SnNbTiHf in P4mm; r2SCAN; ΔE_f -0.28 eV per atom
Nb₂TiSnS₈ in Cm; rVV10; ΔE_f -1.03 eV per atom
Ru3WNi2Cu2Al8 in Fmmm; r2SCAN; ΔE_f -0.46 eV per atom
Nb₂FeTeS₅ in Cm; MACE-MPA-0 (machine-learned potential) (remark: doubtful: it includes the strain energy of another functional's geometry); ΔE_f -0.68 eV per atom
IrCo₃Rh₄Mn₄Si₄ in P4̄3m; PBEsol; ΔE_f -0.48 eV per atom
CrB-type yttrium monosilicide; r2SCAN+D3(BJ)-ATM; ΔE_f -0.95 eV per atom [lab value: formation enthalpy = -135 kJ/mol (298 K)]
BiSnCuTe₃ in P2₁/m; PBEsol; ΔE_f -0.14 eV per atom
SnPdSe₄ in P2/m, freestanding sheet, 1 layer; HSE06+D3(BJ) (remark: doubtful: it includes the strain energy of another functional's geometry); ΔE_f -0.21 eV per atom
Sr8Si3GeO16 in P1; HSE06; ΔE_f -3.02 eV per atom
Ba5SeS3Te in Cm; r2SCAN; ΔE_f -2.33 eV per atom
AgPt₃La₂Si₄ in P4̄m2; HSE06; ΔE_f -1.08 eV per atom
barium stannate in R3̄c; r2SCAN; ΔE_f -2.45 eV per atom
Zr6MnSn2 in P-62m; r2SCAN+rVV10; ΔE_f -0.38 eV per atom
ordered Ba₀.₇₅Sr₀.₂₅Po in Pm3̄m; PET-MAD-S 1.6 (machine-learned potential); ΔE_f -1.86 eV per atom
NiSr₃ in P6₃22; SevenNet-l3i5 (machine-learned potential); ΔE_f 0.00 eV per atom
SnAu₈ in I4/mmm; BEEF-vdW (remark: doubtful: it includes the strain energy of another functional's geometry); ΔE_f 0.01 eV per atom